Simulation summary

hexagonal ScBN₂ (P6̄m2); rev-vdW-DF2; formation energy: -0.03 eV/atom
Sr2Zn4TlIn (R-3m); PBE+D3; formation energy: -0.19 eV/atom
tetragonal Cd₃F₂Br₄ (I4/mmm); DFT-PBEsol; formation energy: -1.24 eV/atom
orthorhombic ZrGeH₃ (Cmcm); PET-OMat-S (machine-learned potential); formation energy: -0.25 eV/atom
orthorhombic zirconium monosilicide (Cmmm); optB88-vdW; formation energy: -0.53 eV/atom; vs measured: ZrSi (phase not stated): formation enthalpy = -159 kJ/mol
hexagonal In-Ag-Cu compound In₂AgCu (P6̄m2); DFT-PBEsol; formation energy: 0.09 eV/atom
hexagonal lithium magnesium oxide Li₆MgO₄ (P6₃mc); MACE-MPA-0 (machine-learned potential); formation energy: -1.95 eV/atom
trigonal As₂PCl (P3m1); PET-OMat-S (machine-learned potential) (remark: doubtful: it includes the strain energy of another functional's geometry); formation energy: -0.06 eV/atom
In2PSb (R3m); PBE+D3(BJ) (remark: doubtful: it includes the strain energy of another functional's geometry); formation energy: -0.08 eV/atom
PtNiCu2Al4 (Pmm2); DFT-r2SCAN (remark: doubtful: it includes the strain energy of another functional's geometry); formation energy: -0.54 eV/atom
tetragonal Cu-In-Sn compound CuInSn (I4mm); AM05; formation energy: 0.08 eV/atom
trigonal Sn₃NbS₅Se₃ (P3m1); rev-vdW-DF2; formation energy: -0.38 eV/atom
hexagonal Hf-Fe-Pd compound HfFePd (P6̄2c); DFT-PBE; formation energy: -0.25 eV/atom
CsCl-type LiAg (Pm3̄m); DFT-PBE; formation energy: -0.22 eV/atom
tetragonal barium zirconium tantalum oxide Ba₂ZrTaO₆ (P4/mmm); LAK (remark: doubtful: it includes the strain energy of another functional's geometry); formation energy: -3.42 eV/atom
ZrWHf2N4 (P-3m1); RPBE (remark: doubtful: it includes the strain energy of another functional's geometry); formation energy: -0.81 eV/atom